First-principles data

gas-phase NH2⁺ formation via e⁻ + ZrCl2(NH2) → ZrCl2 + NH2⁺ + 2e⁻ was studied in B2GP-PLYP-D3(BJ)//ωB97X-D3(BJ) (remark: not checked against measurements), where its thermochemical threshold energy at 0 K equals 15.64 eV. Within B2GP-PLYP-D3(BJ)//ωB97X-D3(BJ), the F-loss channel forming CF2C⁻ in DEA to gaseous C2F3 (parent molecule: trifluorovinyl radical) (remark: not checked against measurements) is found to have a thermochemical threshold energy at 0 K of 2.16 eV. the gas-phase ion-pair formation e⁻ + RhCp(OH2) → Rh(OH2)⁺ + Cp⁻ + e⁻ was studied in ωB97M-V//ωB97X-D3(BJ) (remark: not checked against measurements; a structure keeps a stray imaginary mode), where its thermochemical threshold energy at 0 K equals 7.70 eV. Within ωB97M-V//ωB97X-D3(BJ), the gas-phase dissociative ionization e⁻ + Ru(CO)4(CNMe) → Ru(CO)4 + CNMe⁺ + 2 e⁻ (CNMe: methyl isocyanide) (remark: not checked against measurements) is found to have a thermochemical threshold energy at 0 K of 12.99 eV. Within B2GP-PLYP-D3(BJ)//ωB97X-D3(BJ), the gas-phase dissociative electron attachment e⁻ + ZrMeCl3 → ZrCl3⁻ + CH3 (remark: not checked against measurements; a ground state's spin is unsure; spin-contaminated) is found to have a thermochemical threshold energy at 0 K of 1.69 eV. Within CCSD(T)//ωB97X-D3(BJ), the gas-phase dissociative electron attachment e⁻ + LaCl2(NMe2) → LaCl2⁻ + NMe2 (remark: not checked against measurements) is found to have a thermochemical threshold energy at 0 K of 2.35 eV. the gas-phase DEA reaction CrO2 + e⁻ → CrO + O⁻ was studied in PBE0-D3(BJ)//ωB97X-D3(BJ) (remark: not checked against measurements; the double hybrid and the other functionals disagree), where its thermochemical threshold energy at 0 K equals 3.57 eV. NH2⁻ formation from gaseous SeCl(NH2) by electron-induced ion-pair dissociation, leaving SeCl⁺ was studied in CCSD(T)//ωB97X-D3(BJ) (remark: not checked against measurements), where its thermochemical threshold energy at 0 K equals 11.20 eV. the gas-phase dissociative ionization e⁻ + CF2CFCF2 → CF2CFCF + F⁺ + 2 e⁻ (parent molecule: pentafluoroallyl radical) was studied in PBE0-D3(BJ)//ωB97X-D3(BJ) (remark: not checked against measurements), where its thermochemical threshold energy at 0 K equals 22.01 eV. Within ωB97M-V//ωB97X-D3(BJ), gas-phase CO⁺ formation via e⁻ + Rh(CO)(N2) → Rh(N2) + CO⁺ + 2e⁻ (remark: not checked against measurements) is found to have a thermochemical threshold energy at 0 K of 16.12 eV. the gas-phase dissociative electron attachment e⁻ + LaCl → La + Cl⁻ was studied in B2GP-PLYP-D3(BJ)//ωB97X-D3(BJ) (remark: not checked against measurements; includes a large, rough spin-orbit shift; a ground state's spin is unsure; spin-contaminated; an atom's spin-orbit lowering may be too small), where its thermochemical threshold energy at 0 K equals 1.66 eV. dissociative ionization of gaseous GeCl2I2 into GeCl2I + I⁺ + 2 e⁻ by electron impact was studied in PBE0-D3(BJ)//ωB97X-D3(BJ) (remark: not checked against measurements), where its thermochemical threshold energy at 0 K equals 12.78 eV.